Computed values

the aqueous half-reaction [SnCl3(OH)2(H2O)]⁻ + 2 H⁺ + 2 e⁻ ⇌ [SnCl3]⁻ + 3 H2O | LC-ωPBE-D3(BJ)/SMD//B3LYP-D4 with no outer waters (remark: the same calculation in ωB97M-V/SMD missed its lab check; the method's mean absolute error on like measurements is 0.44 V) | standard reduction potential vs SHE 0.39 V
the aqueous half-reaction [CrO2(OH)2] + 2 H2O + 3 H⁺ + 3 e⁻ ⇌ [Cr(OH)3(H2O)3] | ωB97M-V/C-PCM//B3LYP-D4 with no outer waters (remark: the same calculation in ωB97M-V/SMD missed its lab check) | standard reduction potential vs SHE 1.26 V
aqueous half-reaction [Mo(OH)4(H2O)2] + H⁺ + e⁻ ⇌ [Mo(OH)3(H2O)3] | LC-ωPBE-D3(BJ)/SMD//B3LYP-D4 with no outer waters (remark: the same calculation in ωB97M-V/SMD missed its lab check; the method's mean absolute error on like measurements is 0.44 V) | standard reduction potential vs SHE -0.35 V
aqueous half-reaction [Co(NH3)(H2O)5]³⁺ + e⁻ ⇌ [Co(NH3)(H2O)5]²⁺ | LC-ωPBE-D3(BJ)/SMD//B3LYP-D4 with no outer waters and a literature proton hydration energy (remark: the same calculation in ωB97M-V/SMD missed its lab check; the method's mean absolute error on like measurements is 0.44 V) | standard reduction potential vs SHE 2.30 V
the aqueous half-reaction [Mo(OH)3(H2O)3]⁺ + H⁺ + e⁻ ⇌ [Mo(OH)2(H2O)4]⁺ | ωB97M-V/C-PCM//B3LYP-D4 with no outer waters (remark: the same calculation in ωB97M-V/SMD missed its lab check) | standard reduction potential vs SHE -0.07 V
aqueous half-reaction [Ru(OH)(H2O)5]²⁺ + e⁻ ⇌ [Ru(OH)(H2O)5]⁺ | ωB97M-V/SMD//B3LYP-D4 with 12 explicit outer waters (remark: the method's mean absolute error on like measurements is 0.19 V) | standard reduction potential vs SHE -0.21 V
2H⁺/2e⁻ reduction of [Sn(OH)₅(H₂O)]⁻ to [Sn(OH)₃]⁻ and 3 H₂O in water | r2SCAN-D4/SMD//B3LYP-D4 with 12 explicit outer waters (remark: the method's mean absolute error on like measurements is 0.30 V) | standard reduction potential vs SHE 0.00 V
aqueous half-reaction [CrO3F2]²⁻ + H2O + 3 H⁺ + 3 e⁻ ⇌ [CrF2(OH)3(H2O)]²⁻ | PBE0-D3(BJ)/SMD//B3LYP-D4 with no outer waters (remark: the same calculation in ωB97M-V/SMD missed its lab check; the method's mean absolute error on like measurements is 0.38 V) | standard reduction potential vs SHE 1.25 V
the aqueous half-reaction [Ru(HO2)(H2O)5]³⁺ + e⁻ ⇌ [Ru(HO2)(H2O)5]²⁺, ligand, in any protonation state: peroxide | PBE0-D3(BJ)/SMD//B3LYP-D4 with no outer waters and a literature proton hydration energy (remark: the same calculation in ωB97M-V/SMD missed its lab check; the method's mean absolute error on like measurements is 0.38 V; a structure keeps a stray imaginary mode; a ligand is largely a radical, so the oxidation state is only formal) | standard reduction potential vs SHE 1.84 V
aqueous half-reaction [SeO4]²⁻ + 2 H⁺ + 2 e⁻ ⇌ [SeO3]²⁻ + H2O | LC-ωPBE-D3(BJ)/SMD//B3LYP-D4 with no outer waters (remark: the same calculation in ωB97M-V/SMD missed its lab check; the method's mean absolute error on like measurements is 0.44 V) | standard reduction potential vs SHE 0.55 V
aqueous half-reaction [Cu(C6H5O7)(H2O)3]⁻ + e⁻ ⇌ [Cu(C6H5O7)(H2O)]²⁻ + 2 H2O, ligand, in any protonation state: citrate | PBE0-D3(BJ)/SMD//B3LYP-D4 with 12 explicit outer waters (remark: the method's mean absolute error on like measurements is 0.19 V) | standard reduction potential vs SHE -0.24 V
aqueous half-reaction [V(OH)(H2O)5]²⁺ + H⁺ + e⁻ ⇌ [V(H2O)6]²⁺ | ωB97M-V/SMD//B3LYP-D4 with no outer waters (remark: this method missed its lab check; the method's mean absolute error on like measurements is 0.49 V) | standard reduction potential vs SHE 0.30 V
the aqueous half-reaction [VOF2(HF)(H2O)2]⁺ + H⁺ + e⁻ ⇌ [VF3(H2O)3]⁺ | LC-ωPBE-D3(BJ)/SMD//B3LYP-D4 with no outer waters (remark: the same calculation in ωB97M-V/SMD missed its lab check; the method's mean absolute error on like measurements is 0.44 V) | standard reduction potential vs SHE 1.59 V
aqueous half-reaction [Ru(OH)(H2O)5]²⁺ + H⁺ + e⁻ ⇌ [Ru(H2O)6]²⁺ | ωB97M-V/SMD//B3LYP-D4 with no outer waters (remark: this method missed its lab check; the method's mean absolute error on like measurements is 0.49 V) | standard reduction potential vs SHE 0.71 V
2H⁺/2e⁻ reduction of [Sb(OH)₆]⁻ to [Sb(OH)₄]⁻ and 2 H₂O in water | ωB97M-V/SMD//B3LYP-D4 with no outer waters (remark: this method missed its lab check; the method's mean absolute error on like measurements is 0.49 V) | standard reduction potential vs SHE 0.36 V
the aqueous half-reaction [Sn(C2O4)(OH)2(H2O)2] + 2 e⁻ ⇌ [Sn(C2O4)(OH)2]²⁻ + 2 H2O, ligand, in any protonation state: oxalate | ωB97M-V/SMD//B3LYP-D4 with 12 explicit outer waters plus a DLPNO-CCSD(T) correction found without them (remark: the method's mean absolute error on like measurements is 0.09 V) | standard reduction potential vs SHE -0.34 V
aqueous half-reaction [PtCl(OH)3(H2O)2] + 2 H⁺ + 2 e⁻ ⇌ [PtCl(OH)(H2O)2] + 2 H2O | LC-ωPBE-D3(BJ)/SMD//B3LYP-D4 with no outer waters (remark: the same calculation in ωB97M-V/SMD missed its lab check; the method's mean absolute error on like measurements is 0.44 V) | standard reduction potential vs SHE 1.14 V
the aqueous half-reaction [SnF(H2O)5]³⁺ + 2 e⁻ ⇌ [SnF(H2O)3]⁺ + 2 H2O | ωB97M-V/SMD//B3LYP-D4 with 12 explicit outer waters plus a DLPNO-CCSD(T) correction found without them (remark: the method's mean absolute error on like measurements is 0.09 V) | standard reduction potential vs SHE 0.25 V
aqueous half-reaction [Fe(NH3)6]³⁺ + e⁻ ⇌ [Fe(NH3)6]²⁺ | ωB97M-V/SMD//B3LYP-D4 with 12 explicit outer waters (remark: the method's mean absolute error on like measurements is 0.19 V) | standard reduction potential vs SHE 0.81 V
aqueous half-reaction [Cu(C6H4O2)(H2O)2] + e⁻ ⇌ [Cu(C6H5O2)(OH)]⁻ + H2O, ligand, in any protonation state: catecholate | PBE0-D3(BJ)/SMD//B3LYP-D4 with 12 explicit outer waters (remark: the method's mean absolute error on like measurements is 0.19 V; a ligand is largely a radical, so the oxidation state is only formal) | standard reduction potential vs SHE -0.14 V
the aqueous half-reaction [MoCl(OH)4(H2O)]⁻ + H⁺ + e⁻ ⇌ [MoCl(OH)3(H2O)2]⁻ | PBE0-D3(BJ)/SMD//B3LYP-D4 with 12 explicit outer waters (remark: the method's mean absolute error on like measurements is 0.19 V) | standard reduction potential vs SHE -0.11 V
aqueous half-reaction [Ru(C2H4NO2)(H2O)4]²⁺ + e⁻ ⇌ [Ru(C2H4NO2)(H2O)4]⁺, ligand, in any protonation state: glycinate | ωB97M-V/C-PCM//B3LYP-D4 with no outer waters and a literature proton hydration energy (remark: the same calculation in ωB97M-V/SMD missed its lab check) | standard reduction potential vs SHE 0.89 V
electrode reaction [AuCl(OH)(H₂O)₂]⁺ + 2 e⁻ = [AuCl(OH)]⁻ + 2 H₂O in water | ωB97M-V/SMD//B3LYP-D4 with 12 explicit outer waters (remark: the method's mean absolute error on like measurements is 0.19 V) | standard reduction potential vs SHE 1.13 V
one-electron reduction of [Ru(OH)₃(H₂O)₃]⁺ to [Ru(OH)₃(H₂O)₃] in aqueous solution | PBE0-D3(BJ)/SMD//B3LYP-D4 with 12 explicit outer waters (remark: the method's mean absolute error on like measurements is 0.19 V) | standard reduction potential vs SHE 0.45 V